Within PBE+D3(BJ), trigonal W2Ta2S3Se5 in P3m1 is found to have a ΔEf of -0.8 eV per atom.

trigonal SnCdHgSe3 in P3m1 was studied in PET-OMat-S (machine-learned potential), where its ΔEf equals -0.3 eV per atom.

Within PET-OMat-S (machine-learned potential), cubic HfZrC2 in Fd-3m is found to have a ΔEf of -1.0 eV per atom.

trigonal Ba2TiNbS6 in P-3m1 was studied in DFT (PBEsol), where its ΔEf equals -1.7 eV per atom.

monoclinic Cd2Sb2O7 in C2/m was studied in PW91 (remark: doubtful: it includes the strain energy of another functional's geometry), where its ΔEf equals -1.3 eV per atom.

RbBiS2 in R-3m was studied in PBE+D3(BJ) (remark: doubtful: it includes the strain energy of another functional's geometry), where its ΔEf equals -0.9 eV per atom.

Within PET-MAD-S 1.6 (machine-learned potential), tetragonal Rb2NaBiCl6 in P4/mmm is found to have a ΔEf of -1.8 eV per atom.

orthorhombic VNbO4 in Cmmm was studied in DFT (PBE) (remark: doubtful: it includes the strain energy of another functional's geometry), where its ΔEf equals -2.5 eV per atom.

Within MS2, hexagonal SnSi5 in P-6m2 (remark: doubtful: it includes the strain energy of another functional's geometry) is found to have a ΔEf of 0.1 eV per atom.

rhombohedral BaAl2SnO6 in R3 was studied in BLYP (remark: doubtful: it includes the strain energy of another functional's geometry), where its ΔEf equals -2.5 eV per atom.

Within MACE-MPA-0+D3(BJ) (machine-learned potential), ZrSn3S8 in C2/m is found to have a ΔEf of -0.8 eV per atom.

Within SCAN, rhombohedral NbW4 in R-3m (remark: doubtful: it includes the strain energy of another functional's geometry) is found to have a ΔEf of 0.0 eV per atom.

Within DFT (PBEsol), NbMoGe2Si2 in F222 (remark: doubtful: it includes the strain energy of another functional's geometry) is found to have a ΔEf of -0.4 eV per atom.

trigonal Mg2Cd2Se3Te in P3m1 was studied in DFT-LDA, where its ΔEf equals -0.8 eV per atom.

Within PET-MAD-S 1.6+D3(BJ) (machine-learned potential), trigonal Ga8Se7S in P3m1 is found to have a ΔEf of -0.7 eV per atom.

tetragonal KNa2CuO2 in I4mm was studied in DFT (PBEsol), where its ΔEf equals -1.1 eV per atom.